When monoclinic ordered Sn<sub>0.2</sub>Si<sub>0.3</sub>Ge<sub>0.5</sub> [C2] is calculated with MACE-MPA-0 (machine-learned potential), the heat of formation is 0.06 eV atom⁻¹.

We ran PET-OMat-S (machine-learned potential) on HfTiNbN3 [I4mm] and found that its heat of formation is -1.52 eV atom⁻¹.

When orthorhombic SnSi<sub>2</sub>Ge<sub>3</sub> [Imm2] is calculated with PBE, the heat of formation is 0.07 eV atom⁻¹.

We ran PBEsol on orthorhombic InAl<sub>2</sub>P<sub>2</sub>As [Imm2] and found that its heat of formation is -0.41 eV atom⁻¹.

We ran SCAN on cubic NbC [F-43m] (remark: doubtful: it includes the strain energy of another functional's geometry) and found that its heat of formation is -0.13 eV atom⁻¹. As measured, NbC (B1, Fm-3m) has a formation enthalpy of -33.7 kcal/mol (298 K).

When orthorhombic Li<sub>4</sub>GeO<sub>4</sub> [Cmcm] is calculated with vdW-DF, the heat of formation is -2.11 eV atom⁻¹.

When tetragonal ordered Na<sub>0.625</sub>Li<sub>0.375</sub>F [I4/mmm] is calculated with PBE+D3(BJ) (remark: doubtful: it includes the strain energy of another functional's geometry), the heat of formation is -2.81 eV atom⁻¹.

When orthorhombic KAgAlF<sub>5</sub> [Pmmm] is calculated with r²SCAN, the heat of formation is -2.97 eV atom⁻¹.

When rhombohedral Mg<sub>2</sub>TiSiO<sub>6</sub> [R3] is calculated with MACE-MPA-0 (machine-learned potential), the heat of formation is -2.91 eV atom⁻¹.

We ran SevenNet-l3i5 (machine-learned potential) on tetragonal LuGe<sub>2</sub>NbO<sub>8</sub> [I-4m2] and found that its heat of formation is -2.30 eV atom⁻¹.

When monoclinic ordered PtGe<sub>0.5</sub>Si<sub>0.5</sub> [P2<sub>1</sub>/c] is calculated with PET-OMAD-S (machine-learned potential), the heat of formation is -0.62 eV atom⁻¹.

We ran r²SCAN on HfTa2C3 [P2/m] and found that its heat of formation is -0.90 eV atom⁻¹.